Compound, System, Functional, Remark, Result
anatase TiO2 with 1 Zn for Ti and 2 Ta for Ti in 8 formula units, "lowest arrangement found, stress-free, space group Cm", r2SCAN+rVV10, not checked against measurements, mean bond distance around Ta 1.972 Å; shortest Ta–ligand distance 1.910 Å; ECN of Ta 5.8; greatest distance of any Ta atom from its ideal site 0.07 Å; mean bond distance around Ti 1.947 Å; shortest Ti–ligand distance 1.858 Å
Ruddlesden-Popper Sr3Ti2O7 with 1 K for Sr and 1 Ta for Ti in 2 formula units, "lowest arrangement found, stress-free, space group Amm2", r2SCAN+rVV10, not checked against measurements, mean bond distance around Ta 1.974 Å; shortest Ta–ligand distance 1.956 Å; ECN of Ta 6; greatest distance of any Ta atom from its ideal site 0.06 Å; greatest distance of any O atom from its ideal site 0.05 Å
perovskite SrTiO3 with 1 Ga for Ti and 1 Ta for Ti in 8 formula units, "lowest arrangement found, stress-free, space group R3", r2SCAN+rVV10, not checked against measurements, mean bond distance around Ta 1.971 Å; shortest Ta–ligand distance 1.964 Å; ECN of Ta 6; greatest distance of any Ta atom from its ideal site 0.01 Å; greatest distance of any O atom from its ideal site 0.25 Å